DFT results

With HSE03, we obtain for La₂Cu₂O₅ (Pbam) a calculated bandgap of 0.00 eV.